Calculated properties

Ba6CaMg (I4/mmm)
functional: r2SCAN meta-GGA
remark: doubtful: it relaxed to a cell whose proportions differ from the given one's by over 8%; without LO-TO splitting
maximum zone-center phonon frequency (no LO-TO splitting): 134 cm⁻¹

triclinic AlGa3Bi4S8 (P-1)
functional: DFT (PBEsol)
remark: doubtful
density of electronic states g(E) within roughly 0.4 eV on either side of the Fermi level: 0.124 states/eV per atom